formula; symmetry; case; theory; remark; result
CrPO5; P4/n; sheet, 2 layers; LDA; -; calculated VBM–CBM gap 0.93 eV
Nb2CSSe; -; sheet; MVS; doubtful; electron work function 5.40 eV